Relaxed structures from a DFT study of Al on Si's site at the Si core of the Frank partial of vacancy type in SiC (P63mc)

They can include metastable forms and reference structures, such as a clean host or a free molecule. Learned potentials proposed many of the starting structures, and made any amorphous part.

The defect in the dipole's cell (AlC360Si359, charge -1), relaxed in r2SCAN:
720
Lattice="15.9459 -19.0004 0.0069 16.0182 19.0004 0.1043 0 0 12.3107" pbc="T T T"
Si 19.475 -8.432 0.049
C 21.253 -8.997 0.052
Si 24.799 -8.037 0.065
C 14.196 -6.486 0.05
C 19.482 -6.546 0.072
Si 15.983 -5.928 0.069
Si 21.24 -5.859 0.076
C 16.029 -4.059 0.105
C 21.255 -3.998 0.094
C 10.708 -3.707 0.068
Si 17.796 -3.437 0.111
Si 12.548 -3.336 0.104
Si 21.352 -0.918 0.137
C 8.988 2.863 0.119
Si 21.252 3.985 0.147
C 10.688 5.602 0.117
Si 7.117 5.746 0.066
C 16.01 5.929 0.124
C 21.276 5.85 0.106
Si 12.458 6.373 0.12
Si 17.771 6.57 0.116
C 7.127 7.652 0.065
C 12.469 8.25 0.097
C 17.769 8.463 0.091
Si 10.66 8.681 0.087
Si 15.992 9.077 0.091
C 10.664 10.559 0.065
C 17.867 -1.564 0.15
C 12.689 -1.511 0.188
Si 10.979 -0.871 0.237
Si 16.131 -0.935 0.162
C 16.123 0.93 0.194
Si 14.389 1.549 0.209
Si 19.539 1.549 0.221
C 14.293 3.409 0.163
C 19.492 3.422 0.156
Si 10.733 3.744 0.155
Si 16.033 4.055 0.154
C 11.041 0.917 0.295
C 21.268 0.916 0.3
Si 9.221 1.023 0.398
Si 6.353 0.231 1.223
C 4.491 -0.357 1.344
C 25.324 0.545 1.333
C 7.997 -3.316 1.406
C 2.627 -2.902 1.443
Si 4.454 -2.306 1.417
Si 0.785 0.324 1.423
C 16.783 -16.752 1.468
C 18.618 -14.2 1.519
C 13.241 -14.025 1.5
Si 15.035 -13.482 1.512
Si 20.406 -13.518 1.547
C 15.045 -11.564 1.542
C 9.731 -11.094 1.518
Si 13.288 -10.819 1.536
C 7.945 -8.385 1.501
Si 11.514 -8.145 1.538
C 6.164 -5.673 1.476
Si 7.969 -5.223 1.462
Al 24.201 -1.055 1.546
C 30.893 -0.305 1.536
Si 27.194 0.551 1.473
C 6.348 2.285 1.479
Si 2.663 2.878 1.468
C 20.402 -11.589 1.574
Si 18.609 -10.995 1.562
C 18.599 -9.096 1.581
C 13.267 -8.927 1.555
C 23.925 -8.75 1.601
Si 16.831 -8.455 1.577
Si 22.12 -8.301 1.596
C 16.844 -6.567 1.604
C 22.12 -6.436 1.611
C 11.519 -6.263 1.556
Si 18.613 -5.934 1.614
Si 13.34 -5.831 1.592
Si 23.869 -5.69 1.601
C 18.646 -4.063 1.643
C 13.397 -3.982 1.639
C 23.849 -3.874 1.599
Si 20.401 -3.401 1.642
Si 9.816 -3.011 1.61
Si 25.532 -2.957 1.598
C 29.113 -2.935 1.566
C 27.39 2.548 1.563
Si 29.196 3.04 1.575
Si 8.037 3.307 1.632
Si 23.88 3.798 1.576
C 8.029 5.216 1.618
C 23.933 5.649 1.588
Si 25.754 6.006 1.601
Si 9.777 6.096 1.647
Si 20.416 6.506 1.643
C 9.797 7.978 1.629
Si 7.982 8.375 1.606
C 15.124 8.42 1.635
C 20.418 8.391 1.621
Si 23.994 8.724 1.608
Si 13.33 8.94 1.631
Si 18.656 9.076 1.625
C 13.321 10.837 1.608
C 18.642 10.976 1.606
Si 11.511 11.297 1.602
Si 22.202 11.416 1.602
Si 16.857 11.633 1.604
C 11.501 13.206 1.589
C 16.841 13.555 1.582
Si 13.214 14.086 1.581
Si 18.637 14.173 1.575
Si 14.969 16.755 1.554
Si 15.183 -3.417 1.65
C 15.274 -1.553 1.699
C 20.484 -1.542 1.684
Si 13.549 -0.916 1.725
Si 18.732 -0.939 1.694
Si 16.96 1.56 1.732
C 11.679 3.319 1.706
C 16.895 3.438 1.696
C 22.095 3.355 1.689
Si 13.41 3.988 1.697
Si 18.643 4.054 1.691
C 13.372 5.839 1.663
C 18.641 5.931 1.658
Si 15.126 6.535 1.659
C 9.948 -1.18 1.805
C 13.566 0.926 1.757
C 18.694 0.928 1.752
Si 11.827 1.505 1.808
Si 22.177 1.5 1.874
C 8.762 -0.069 2.046
C 7.28 -0.559 2.611
Si 24.512 1.273 2.809
Si 7.179 -2.509 2.899
Si 3.563 0.305 2.916
C 14.045 -16.688 3.004
Si 15.873 -16.097 3.013
C 15.915 -14.17 3.047
Si 12.383 -13.293 3.043
Si 8.847 -7.848 3.04
C 8.832 -5.948 3.018
Si 5.311 -4.947 3.007
C 5.344 -3.003 2.966
C 1.717 -0.324 2.953
C 28.065 -0.265 3.038
C 3.585 2.237 2.999
Si 5.403 2.908 3.026
Si 17.713 -13.555 3.062
C 17.718 -11.636 3.093
C 12.385 -11.379 3.07
Si 15.944 -10.966 3.087
Si 21.265 -10.884 3.121
Si 10.637 -10.567 3.06
C 15.936 -9.072 3.109
C 21.253 -8.997 3.129
C 10.6 -8.675 3.071
Si 14.179 -8.364 3.101
Si 19.475 -8.433 3.127
Si 24.799 -8.037 3.139
C 14.196 -6.486 3.128
C 24.803 -6.17 3.137
Si 15.983 -5.928 3.146
Si 10.661 -5.571 3.095
Si 26.528 -5.27 3.137
C 10.708 -3.707 3.145
C 26.519 -3.367 3.142
Si 22.992 -3.296 3.138
Si 28.156 -2.34 3.103
Si 29.955 0.356 3.072
C 24.698 3.099 3.099
Si 26.546 3.329 3.108
C 5.383 4.87 3.079
C 26.603 5.254 3.136
Si 7.117 5.746 3.144
Si 23.075 6.329 3.139
C 7.127 7.652 3.142
C 23.077 8.206 3.145
C 10.664 10.559 3.144
C 21.304 10.847 3.143
C 15.975 10.98 3.147
Si 14.174 11.551 3.143
Si 19.538 11.586 3.141
C 14.148 13.491 3.123
C 19.528 13.507 3.119
Si 15.926 14.187 3.118
C 15.904 16.117 3.095
Si 17.725 16.75 3.083
C 19.481 -6.547 3.15
Si 21.239 -5.861 3.152
C 16.03 -4.059 3.183
C 21.252 -4.001 3.174
Si 17.796 -3.437 3.188
Si 12.548 -3.336 3.182
C 17.868 -1.564 3.229
C 23.097 -1.434 3.18
Si 16.132 -0.936 3.239
Si 21.349 -0.92 3.245
C 8.988 2.863 3.197
C 14.293 3.409 3.241
C 19.492 3.422 3.234
Si 10.733 3.744 3.232
Si 21.252 3.984 3.222
Si 16.033 4.055 3.231
C 10.688 5.602 3.194
C 21.277 5.85 3.184
C 16.01 5.929 3.201
Si 12.458 6.373 3.197
Si 17.771 6.57 3.193
C 12.469 8.25 3.175
C 17.769 8.463 3.169
Si 10.66 8.681 3.165
Si 21.322 8.955 3.156
Si 15.992 9.077 3.169
C 12.689 -1.511 3.265
Si 10.979 -0.871 3.314
C 16.123 0.93 3.272
Si 14.389 1.549 3.286
Si 19.544 1.55 3.299
C 11.041 0.917 3.373
C 21.278 0.918 3.381
Si 9.221 1.023 3.476
Si 6.353 0.231 4.3
C 4.491 -0.357 4.421
C 25.259 0.456 4.422
C 16.783 -16.752 4.546
Si 7.969 -5.223 4.539
C 7.997 -3.316 4.483
C 2.627 -2.902 4.521
Si 4.455 -2.306 4.494
Si 0.785 0.323 4.501
Si 2.663 2.878 4.546
C 18.618 -14.2 4.597
C 13.234 -14.035 4.577
Si 15.031 -13.487 4.59
Si 20.406 -13.518 4.625
C 15.043 -11.568 4.62
C 9.731 -11.095 4.596
Si 18.609 -10.995 4.639
Si 13.286 -10.82 4.614
C 13.266 -8.928 4.632
C 7.945 -8.385 4.578
Si 11.514 -8.145 4.616
C 11.519 -6.263 4.634
C 6.164 -5.673 4.553
C 29.116 -2.936 4.646
Si 24.21 -1.109 4.612
C 30.893 -0.306 4.614
Si 27.181 0.526 4.553
C 6.348 2.284 4.556
C 27.366 2.523 4.639
Si 14.97 16.754 4.632
C 20.402 -11.589 4.652
C 18.599 -9.096 4.659
C 23.925 -8.75 4.678
Si 16.831 -8.455 4.655
Si 22.12 -8.304 4.673
C 16.844 -6.567 4.682
C 22.119 -6.439 4.688
Si 18.612 -5.935 4.692
Si 13.34 -5.831 4.669
Si 23.87 -5.709 4.677
C 18.644 -4.064 4.722
C 13.397 -3.982 4.717
C 23.849 -3.896 4.676
Si 15.183 -3.417 4.728
Si 20.397 -3.401 4.719
Si 9.816 -3.011 4.687
Si 25.501 -2.977 4.662
Si 29.186 3.026 4.651
Si 8.037 3.307 4.71
Si 23.88 3.799 4.654
C 8.028 5.216 4.696
C 23.933 5.649 4.667
C 13.372 5.839 4.741
C 18.641 5.931 4.736
Si 25.754 6.005 4.678
Si 9.777 6.096 4.724
Si 15.126 6.534 4.736
Si 20.416 6.506 4.72
C 9.797 7.978 4.706
Si 7.982 8.374 4.683
C 15.124 8.42 4.712
C 20.418 8.391 4.699
Si 23.994 8.724 4.686
Si 13.33 8.939 4.709
Si 18.656 9.076 4.703
C 13.321 10.836 4.686
C 18.642 10.975 4.684
Si 11.512 11.295 4.682
Si 22.202 11.416 4.679
Si 16.857 11.632 4.681
C 11.5 13.201 4.672
C 16.841 13.555 4.66
Si 13.215 14.085 4.659
Si 18.637 14.173 4.653
C 15.274 -1.553 4.776
C 20.468 -1.542 4.774
Si 13.549 -0.916 4.802
Si 18.723 -0.937 4.777
C 13.566 0.926 4.835
C 18.694 0.929 4.829
Si 16.959 1.561 4.81
C 11.679 3.319 4.783
C 16.895 3.438 4.774
C 22.094 3.359 4.768
Si 13.41 3.988 4.775
Si 18.643 4.053 4.768
C 9.948 -1.18 4.882
Si 11.827 1.505 4.886
Si 22.169 1.51 4.959
C 8.762 -0.069 5.124
C 7.28 -0.559 5.688
Si 24.478 1.27 5.905
C 5.345 -3.003 6.044
Si 7.179 -2.509 5.977
C 1.717 -0.325 6.03
Si 3.563 0.305 5.994
C 14.04 -16.691 6.081
Si 15.871 -16.098 6.09
C 15.913 -14.172 6.124
Si 17.712 -13.555 6.139
Si 12.381 -13.297 6.121
C 12.384 -11.381 6.148
Si 10.637 -10.568 6.138
C 10.6 -8.675 6.148
Si 8.847 -7.848 6.117
C 8.832 -5.948 6.096
Si 5.312 -4.947 6.084
C 28.06 -0.271 6.117
Si 29.956 0.354 6.149
C 3.586 2.237 6.076
Si 5.403 2.908 6.104
C 17.718 -11.636 6.171
Si 15.943 -10.968 6.165
Si 21.265 -10.884 6.199
C 15.936 -9.073 6.187
C 21.253 -8.998 6.207
Si 14.179 -8.365 6.179
Si 19.475 -8.433 6.204
Si 24.799 -8.042 6.218
C 14.196 -6.487 6.206
C 19.482 -6.546 6.228
C 24.802 -6.175 6.217
Si 15.983 -5.928 6.224
Si 21.24 -5.863 6.229
Si 10.661 -5.571 6.173
Si 26.522 -5.269 6.211
C 10.708 -3.707 6.223
Si 22.998 -3.315 6.212
C 26.495 -3.341 6.206
Si 28.157 -2.337 6.177
C 23.156 -1.421 6.199
C 24.698 3.092 6.172
Si 26.542 3.323 6.188
C 5.383 4.87 6.157
C 26.601 5.249 6.213
Si 7.117 5.746 6.222
Si 23.075 6.329 6.216
C 7.127 7.652 6.22
C 23.076 8.206 6.223
C 17.769 8.463 6.246
Si 10.66 8.679 6.243
Si 21.321 8.956 6.233
Si 15.992 9.077 6.246
C 10.664 10.557 6.222
C 21.304 10.847 6.221
C 15.975 10.98 6.225
Si 14.174 11.551 6.22
Si 19.538 11.586 6.219
C 14.149 13.491 6.201
C 19.528 13.507 6.196
Si 15.927 14.187 6.195
C 15.905 16.116 6.174
Si 17.726 16.75 6.161
C 16.029 -4.059 6.261
C 21.255 -3.999 6.25
Si 17.794 -3.437 6.267
Si 12.548 -3.336 6.259
C 17.863 -1.564 6.31
C 12.688 -1.511 6.343
Si 16.128 -0.935 6.319
Si 21.358 -0.917 6.307
C 16.123 0.93 6.349
C 8.988 2.863 6.275
C 14.293 3.409 6.319
C 19.493 3.421 6.312
Si 10.733 3.744 6.31
Si 21.251 3.987 6.302
Si 16.033 4.055 6.309
C 10.689 5.602 6.272
C 16.01 5.929 6.279
C 21.276 5.851 6.262
Si 12.458 6.373 6.275
Si 17.771 6.569 6.271
C 12.469 8.25 6.252
Si 10.978 -0.871 6.392
Si 14.389 1.549 6.364
Si 19.541 1.548 6.378
C 11.041 0.917 6.45
C 21.275 0.915 6.46
Si 9.221 1.023 6.554
Si 6.353 0.231 7.378
C 4.491 -0.357 7.499
C 25.256 0.46 7.502
C 16.782 -16.753 7.623
C 6.164 -5.673 7.631
Si 7.969 -5.223 7.617
C 7.997 -3.316 7.561
C 2.628 -2.902 7.598
Si 4.455 -2.306 7.572
Si 0.785 0.323 7.579
Si 27.181 0.528 7.633
C 6.348 2.284 7.634
Si 2.662 2.877 7.623
C 18.617 -14.2 7.675
C 13.233 -14.036 7.655
Si 15.03 -13.488 7.668
Si 20.406 -13.518 7.703
C 15.042 -11.569 7.698
C 20.402 -11.589 7.729
C 9.731 -11.096 7.673
Si 18.608 -10.995 7.717
Si 13.286 -10.821 7.691
C 18.599 -9.096 7.737
C 13.266 -8.928 7.71
Si 16.831 -8.455 7.732
C 7.945 -8.385 7.656
Si 11.514 -8.146 7.694
C 11.519 -6.264 7.712
Si 13.339 -5.831 7.747
Si 25.5 -2.977 7.748
C 29.111 -2.936 7.721
Si 24.225 -1.106 7.696
C 30.892 -0.307 7.691
C 27.365 2.522 7.717
Si 29.185 3.025 7.73
Si 23.879 3.797 7.731
C 23.932 5.647 7.743
C 11.497 13.211 7.745
C 16.842 13.554 7.738
Si 13.216 14.086 7.736
Si 18.637 14.173 7.731
Si 14.97 16.753 7.709
C 23.925 -8.751 7.756
Si 22.12 -8.305 7.752
C 16.845 -6.567 7.76
C 22.119 -6.438 7.766
Si 18.613 -5.935 7.77
Si 23.869 -5.711 7.756
C 18.646 -4.063 7.798
C 13.396 -3.982 7.794
C 23.847 -3.894 7.753
Si 15.181 -3.417 7.806
Si 20.4 -3.403 7.798
Si 9.816 -3.011 7.765
C 20.486 -1.543 7.84
Si 18.729 -0.938 7.85
Si 8.037 3.307 7.787
C 22.093 3.359 7.845
Si 18.643 4.053 7.847
C 8.028 5.216 7.774
C 13.372 5.839 7.819
C 18.641 5.931 7.814
Si 25.753 6.003 7.756
Si 9.777 6.095 7.802
Si 15.126 6.535 7.814
Si 20.416 6.507 7.798
C 9.797 7.977 7.784
Si 7.982 8.373 7.761
C 15.124 8.421 7.79
C 20.417 8.391 7.777
Si 23.994 8.724 7.763
Si 13.329 8.94 7.787
Si 18.655 9.076 7.78
C 13.32 10.838 7.763
C 18.642 10.976 7.761
Si 11.51 11.297 7.758
Si 22.202 11.416 7.757
Si 16.858 11.632 7.759
C 15.27 -1.554 7.854
Si 13.546 -0.915 7.88
C 13.565 0.926 7.912
C 18.694 0.927 7.907
Si 16.959 1.561 7.888
C 11.679 3.32 7.861
C 16.895 3.438 7.851
Si 13.41 3.988 7.852
C 9.948 -1.18 7.96
Si 11.827 1.506 7.964
Si 22.168 1.51 8.038
C 8.762 -0.069 8.202
C 7.28 -0.559 8.766
Si 24.478 1.272 8.994
C 5.345 -3.003 9.122
Si 7.179 -2.509 9.055
C 1.718 -0.325 9.107
Si 3.563 0.305 9.071
C 14.04 -16.691 9.159
Si 15.871 -16.098 9.168
C 15.913 -14.172 9.202
Si 17.712 -13.555 9.217
Si 12.381 -13.297 9.199
C 17.718 -11.636 9.248
C 12.384 -11.381 9.226
Si 15.943 -10.968 9.242
Si 10.637 -10.568 9.215
C 10.6 -8.675 9.226
Si 8.847 -7.848 9.195
C 8.832 -5.948 9.174
Si 5.312 -4.947 9.162
C 28.06 -0.27 9.195
Si 29.956 0.354 9.228
C 3.586 2.237 9.154
Si 5.403 2.908 9.181
C 24.698 3.094 9.249
C 5.383 4.87 9.235
C 15.905 16.116 9.25
Si 17.726 16.75 9.238
Si 21.265 -10.884 9.277
C 15.936 -9.073 9.264
C 21.253 -8.997 9.285
Si 14.179 -8.364 9.256
Si 19.475 -8.433 9.282
Si 24.799 -8.041 9.297
C 14.196 -6.487 9.283
C 19.482 -6.546 9.305
C 24.802 -6.174 9.294
Si 15.983 -5.928 9.302
Si 21.24 -5.862 9.309
Si 10.661 -5.571 9.25
Si 26.522 -5.268 9.292
C 16.029 -4.059 9.338
C 21.255 -3.998 9.329
C 10.708 -3.707 9.301
Si 17.794 -3.437 9.344
Si 12.548 -3.336 9.337
Si 22.998 -3.314 9.294
C 26.495 -3.34 9.285
Si 28.157 -2.337 9.256
C 23.157 -1.421 9.253
Si 26.542 3.324 9.268
C 26.601 5.25 9.291
C 10.689 5.602 9.35
Si 7.117 5.746 9.299
C 21.276 5.851 9.339
Si 23.074 6.33 9.293
Si 17.771 6.57 9.349
C 7.127 7.652 9.298
C 23.076 8.207 9.3
C 12.469 8.25 9.33
C 17.769 8.463 9.324
Si 10.66 8.679 9.32
Si 21.321 8.956 9.311
Si 15.992 9.077 9.324
C 10.664 10.557 9.298
C 21.304 10.848 9.298
C 15.975 10.98 9.302
Si 14.174 11.551 9.298
Si 19.538 11.586 9.296
C 14.149 13.491 9.277
C 19.528 13.507 9.274
Si 15.927 14.187 9.273
C 17.862 -1.564 9.38
C 12.688 -1.511 9.421
Si 16.128 -0.935 9.393
Si 21.358 -0.917 9.386
C 16.122 0.93 9.426
Si 14.388 1.549 9.441
C 8.988 2.863 9.353
C 14.293 3.409 9.396
C 19.493 3.421 9.39
Si 10.733 3.744 9.388
Si 21.251 3.987 9.381
Si 16.033 4.055 9.387
C 16.01 5.929 9.357
Si 12.458 6.373 9.353
Si 10.978 -0.871 9.47
C 11.041 0.917 9.528
C 21.276 0.915 9.539
Si 19.542 1.548 9.457
Si 9.221 1.023 9.631
Si 6.353 0.231 10.456
C 7.997 -3.316 10.639
Si 4.455 -2.306 10.65
C 4.491 -0.357 10.577
C 25.254 0.459 10.579
C 16.783 -16.752 10.7
C 13.234 -14.035 10.733
Si 15.031 -13.487 10.745
C 7.945 -8.385 10.734
C 6.164 -5.673 10.709
Si 7.969 -5.223 10.694
C 2.627 -2.902 10.676
Si 0.786 0.323 10.656
Si 27.18 0.526 10.714
C 6.348 2.285 10.712
Si 2.663 2.878 10.701
C 18.618 -14.2 10.752
Si 20.406 -13.518 10.78
C 15.043 -11.568 10.775
C 20.402 -11.589 10.807
C 9.731 -11.095 10.75
Si 18.609 -10.995 10.794
Si 13.287 -10.82 10.769
C 18.599 -9.096 10.814
C 13.266 -8.928 10.787
C 23.925 -8.749 10.835
Si 16.831 -8.455 10.81
Si 22.12 -8.303 10.83
Si 11.514 -8.145 10.771
C 16.844 -6.567 10.837
C 22.12 -6.438 10.844
C 11.519 -6.263 10.789
Si 18.612 -5.935 10.848
Si 13.34 -5.831 10.825
Si 23.87 -5.707 10.836
C 23.85 -3.893 10.832
Si 9.816 -3.011 10.843
Si 25.501 -2.973 10.834
C 29.115 -2.936 10.797
Si 24.207 -1.105 10.778
C 30.895 -0.306 10.768
C 27.366 2.523 10.796
Si 29.186 3.026 10.809
Si 23.879 3.802 10.809
C 23.932 5.652 10.819
Si 25.754 6.005 10.834
Si 7.982 8.374 10.839
Si 23.994 8.724 10.841
C 13.321 10.837 10.841
C 18.642 10.976 10.839
Si 11.511 11.296 10.833
Si 22.202 11.416 10.835
Si 16.857 11.632 10.837
C 11.5 13.203 10.818
C 16.841 13.555 10.815
Si 13.215 14.086 10.813
Si 18.637 14.173 10.808
Si 14.97 16.754 10.786
C 18.644 -4.064 10.875
C 13.397 -3.982 10.872
Si 15.182 -3.417 10.883
Si 20.397 -3.401 10.877
C 15.273 -1.553 10.931
C 20.465 -1.542 10.907
Si 18.721 -0.937 10.922
Si 8.037 3.307 10.865
C 11.679 3.319 10.939
C 16.894 3.439 10.929
C 22.094 3.359 10.922
Si 13.41 3.988 10.93
Si 18.643 4.053 10.924
C 8.029 5.216 10.851
C 13.372 5.839 10.896
C 18.641 5.931 10.891
Si 9.777 6.096 10.88
Si 15.126 6.535 10.892
Si 20.416 6.506 10.876
C 9.797 7.978 10.862
C 15.124 8.42 10.868
C 20.418 8.391 10.854
Si 13.33 8.939 10.865
Si 18.656 9.076 10.858
C 9.948 -1.18 11.038
Si 13.548 -0.916 10.958
C 13.566 0.926 10.99
C 18.69 0.929 10.983
Si 11.827 1.505 11.041
Si 16.957 1.561 10.965
Si 22.177 1.508 11.12
C 8.762 -0.069 11.279
C 7.28 -0.559 11.844
Si 7.178 -2.509 12.133
Si 3.563 0.305 12.149
Si 24.506 1.277 12.085
C 14.045 -16.688 12.236
Si 15.873 -16.097 12.245
Si 5.311 -4.947 12.24
C 5.344 -3.003 12.2
C 1.717 -0.324 12.185
C 3.586 2.237 12.231
C 15.915 -14.17 12.279
Si 17.713 -13.555 12.294
Si 12.384 -13.292 12.277
C 17.718 -11.636 12.326
C 12.385 -11.378 12.303
Si 15.944 -10.966 12.319
Si 10.637 -10.567 12.293
C 15.936 -9.072 12.341
C 10.6 -8.674 12.303
Si 14.179 -8.364 12.334
Si 8.847 -7.848 12.273
C 8.832 -5.948 12.251
Si 10.661 -5.571 12.328
Si 28.156 -2.339 12.331
C 23.103 -1.423 12.271
C 28.069 -0.267 12.27
Si 29.957 0.355 12.304
Si 5.403 2.908 12.259
C 24.701 3.11 12.32
Si 26.547 3.331 12.348
C 5.383 4.87 12.312
C 15.904 16.117 12.328
Si 17.725 16.75 12.316
Si 21.265 -10.884 12.355
C 24.803 -6.17 12.373
Si 26.527 -5.267 12.367
C 26.516 -3.362 12.351
Si 22.997 -3.289 12.369
C 26.604 5.256 12.368
Si 23.075 6.329 12.372
C 23.077 8.206 12.378
Si 21.322 8.956 12.389
C 21.304 10.847 12.376
C 15.975 10.98 12.38
Si 14.174 11.551 12.376
Si 19.538 11.586 12.374
C 14.148 13.491 12.355
C 19.528 13.507 12.352
Si 15.926 14.187 12.35
